Calculated properties

TaAs2 (space group C2/m), holes by HSE06 with spin–orbit coupling → absolute Seebeck coefficient S(T = 300 K) at doping level N = 1e+18 cm⁻³ -12 μV/K, absolute Seebeck coefficient S(T = 300 K) at doping level N = 1e+19 cm⁻³ 2 μV/K, absolute Seebeck coefficient S(T = 300 K) at doping level N = 1e+20 cm⁻³ 83 μV/K, absolute Seebeck coefficient S(T = 300 K) at doping level N = 1e+21 cm⁻³ 30 μV/K
CsAs4F13 (space group I-4), holes by r²SCAN with spin–orbit coupling (remark: The holes are so heavy that they may hop rather than move in bands, which the calculation assumes) → absolute Seebeck coefficient S(T = 300 K) at doping level N = 1e+18 cm⁻³ 726 μV/K, absolute Seebeck coefficient S(T = 300 K) at doping level N = 1e+19 cm⁻³ 528 μV/K, absolute Seebeck coefficient S(T = 300 K) at doping level N = 1e+20 cm⁻³ 330 μV/K, absolute Seebeck coefficient S(T = 300 K) at doping level N = 1e+21 cm⁻³ 138 μV/K
rhombohedral Li3VO4·6H2O (space group R3), electron transport by r²SCAN with spin–orbit coupling (remark: The electrons are so heavy that they may hop rather than move in bands, which the calculation assumes) → absolute Seebeck coefficient S(T = 300 K) at doping level N = 1e+18 cm⁻³ -800 μV/K, absolute Seebeck coefficient S(T = 300 K) at doping level N = 1e+19 cm⁻³ -601 μV/K, absolute Seebeck coefficient S(T = 300 K) at doping level N = 1e+20 cm⁻³ -403 μV/K, absolute Seebeck coefficient S(T = 300 K) at doping level N = 1e+21 cm⁻³ -204 μV/K
α-SrSiO3 (space group C2/c), holes by r²SCAN with spin–orbit coupling (remark: The holes are so heavy that they may hop rather than move in bands, which the calculation assumes) → absolute Seebeck coefficient S(T = 300 K) at doping level N = 1e+18 cm⁻³ 758 μV/K, absolute Seebeck coefficient S(T = 300 K) at doping level N = 1e+19 cm⁻³ 560 μV/K, absolute Seebeck coefficient S(T = 300 K) at doping level N = 1e+20 cm⁻³ 362 μV/K, absolute Seebeck coefficient S(T = 300 K) at doping level N = 1e+21 cm⁻³ 162 μV/K